HSE06 hybrid DFT predicts that RhF3 (Fd-3m) has a computed widest gap near the Fermi level of 3.090 eV and a computed gap between filled and empty levels of 3.090 eV.
DFT (PBEsol) predicts that potassium hexabromoiridate (C2/m) has a magnetic moment of 0.09 μB/atom.
DFT (PBEsol) predicts that a neutral Cd-on-In antisite (CdIn) in CuCd₂InSe₄ (Cm) (32-atom host supercell) has a computed gap between filled and empty levels of 0.000 eV.
DFT (PBEsol) gives the Y₂Al(010) surface (Pnma) (slab thickness = 7.6 Å) a work function of 3.60 eV.
HSE06 hybrid DFT gives the lanthanum orthotantalate(101) surface (I4₁/a) (slab thickness = 9.7 Å) a computed smallest direct gap of 5.370 eV.
HSE06 hybrid DFT gives a P dopant on a C site (PC) (site 1 of 2) in Ti₂CN (P-1) (1 of 6 replaced) a substitution energy of 2.15 eV.
r2SCAN meta-GGA gives a neutral Ba-on-Sr antisite (BaSr) in BaSrZnAl (R3m) (28-atom host supercell) a density of states within about 0.4 eV of the Fermi level of 0.909 states/eV per atom.
r2SCAN meta-GGA predicts that a neutral missing Rh atom (VRh) (next to 6 Ga, 6 Rh and 2 Sc) in ScRh₆Ga₅ (C2/m) (36-atom host supercell, chemical potentials taken from the elemental phases) has a formation energy of 1.40 eV.
HSE06+D3 predicts that Bi7SbS12 (Pm) has a computed band gap of 2.04 eV.
DFT-LDA gives the (100) surface of CoPtCu (I4mm) (4.0 Å film) a magnetic moment of 0.71 μB/atom.
DFT (PBEsol) predicts that the Mn₂Zr₂CGe₂(100) surface (I4/mmm) (slab thickness = 3.8 Å) has a work function of 4.10 eV.
DFT (PBEsol) gives a neutral C-on-B antisite (CB) in rubidium tetracyanoborate (I4₁/a) (40-atom host supercell) a net spin moment of the cell of 1 μB and a largest spin moment on one atom of 0.044 μB.
WC predicts that a neutral Zn-on-Cd antisite (ZnCd) (site 1 of 3) in ordered Cd₀.₇₅Zn₀.₂₅Se₀.₇₅Te₀.₂₅ (Pm) (32-atom host supercell, chemical potentials taken from the elemental phases) (remark: doubtful: it includes the strain energy of another functional's geometry) has a formation energy of 0.04 eV.
r2SCAN+SOC gives a neutral missing Al atom (VAl) in MgPt₆Al (P4/mmm) (32-atom host supercell, chemical potentials taken from the elemental phases) a formation energy of 3.55 eV.
HSE06 hybrid DFT predicts that Pb3S2Se (Immm) has a computed smallest direct gap of 0.813 eV.
r2SCAN meta-GGA gives a neutral Ta-on-Co antisite (TaCo) (8-fold site) in Sc₃TaCo₄ (P4/mmm) (32-atom host supercell) a mean outward shift of the defect site's first shell of neighbours of 0.092 Å and a largest shift of a host atom of 0.108 Å.
HSE06 hybrid DFT gives BaThP₂O₈ (C2/c) a computed widest gap near the Fermi level of 7.540 eV and a computed gap between filled and empty levels of 7.540 eV.
N12 gives Sc₃Mn₂IrGe₃ (Amm2) a density of states within about 0.4 eV of the Fermi level of 0.715 states/eV per atom, a spin polarisation near the Fermi level of -34.66 % and a largest spin moment on one atom of 1.820 μB.
AM05 gives PdAuSn₄ (P4/mmm) (remark: doubtful: it includes the strain energy of another functional's geometry) a formation energy of -0.27 eV/atom.
DFT (PBEsol) gives a (001) film of MgYPd (about 13 Å thick (on the ordered crystal's own axes), with Yb for the outermost Y) (remark: doubtful) a density of states within about 0.2 eV of the Fermi level of 1.065 states/eV per atom.
PET-MAD-S 1.6 (machine-learned potential) predicts that AuAg₂SiSe₄ (I-42m) has a lowest optical phonon at the zone centre (negative if imaginary) of 19.49 cm⁻¹.
DFT (PBEsol) gives Mg₂La₂N₂SO (Pm) an electron effective mass of 0.49 m_e.
WC gives the La₂FeAlO₆(100) surface (I4/m) (slab thickness = 5.4 Å) (remark: not the ground state) an electron affinity of 3.87 eV.
r2SCAN+D3(BJ)-ATM predicts that a neutral Bi vacancy (6-fold site) in ikunolite (Bi4S3) (R-3m) (28-atom cell, Bi-rich) (remark: doubtful: it includes the strain energy of another functional's geometry) has a formation energy of 1.09 eV.